{"compound": "NbW3Mo6(100)", "space_group": "P21/m, no. 11", "system": "thickness t = 14.9 Å", "method": "HSEsol", "density of states N(E) averaged over approximately EF ± 0.2 eV [states/eV per atom]": 0.523}
{"compound": "Cr2CoB2", "space_group": "P4/mbm", "method": "PBEsol", "density of states N(E) averaged over approximately EF ± 0.2 eV [states/eV per atom]": 0.909, "spin polarization around the Fermi energy [%]": -37.82, "G_VRH [GPa]": 179.0, "Young's modulus (Voigt–Reuss–Hill average) [GPa]": 453.0, "C11 [GPa]": 543.0, "C12 [GPa]": 164.2}
{"compound": "Ni3Sn4(0001)", "space_group": "R-3m, no. 166", "system": "thickness t = 8.7 Å", "method": "HSE06", "density of states N(E) averaged over approximately EF ± 0.2 eV [states/eV per atom]": 0.480}
{"compound": "Ag3TeS3(001)", "space_group": "P21/m, no. 11", "system": "thickness t = 8.1 Å", "method": "HSE06", "density of states N(E) averaged over approximately EF ± 0.2 eV [states/eV per atom]": 0.221}
{"compound": "SrPtAuAl5", "space_group": "Imm2, no. 44", "method": "MS0", "density of states N(E) averaged over approximately EF ± 0.2 eV [states/eV per atom]": 0.245}
{"compound": "Hf2Ta2CN3(11-20)", "space_group": "P-3m1, no. 164", "system": "thickness t = 4.6 Å", "method": "r2SCAN", "density of states N(E) averaged over approximately EF ± 0.2 eV [states/eV per atom]": 0.648}
{"compound": "YAlSi(110)", "space_group": "I41md, no. 109", "system": "thickness t = 5.7 Å", "method": "HSE06", "density of states N(E) averaged over approximately EF ± 0.2 eV [states/eV per atom]": 0.396}
{"compound": "Sn3BiTe4(10-10)", "space_group": "R-3m, no. 166", "system": "thickness t = 6.6 Å", "method": "SOGGA", "density of states N(E) averaged over approximately EF ± 0.2 eV [states/eV per atom]": 0.318}
{"compound": "MgHfZn", "space_group": "P4/nmm", "system": "(100) surface, 6.4 Å film", "method": "r2SCAN", "density of states N(E) averaged over approximately EF ± 0.2 eV [states/eV per atom]": 0.689}
{"compound": "IrPdSi2(110)", "space_group": "Pmc21, no. 26", "system": "thickness t = 9.0 Å", "method": "vdW-DF", "density of states N(E) averaged over approximately EF ± 0.2 eV [states/eV per atom]": 0.403}
{"compound": "vanadium(III) oxyfluoride(001)", "space_group": "P41212, no. 92", "system": "thickness t = 7.6 Å", "method": "WC", "density of states N(E) averaged over approximately EF ± 0.2 eV [states/eV per atom]": 0.520, "spin polarization around the Fermi energy [%]": 100, "max. atomic spin moment ms [μB]": 1.913}
{"compound": "MgScS2(10-10)", "space_group": "R-3m, no. 166", "system": "thickness t = 10.4 Å", "method": "PBEsol", "density of states N(E) averaged over approximately EF ± 0.2 eV [states/eV per atom]": 0.317}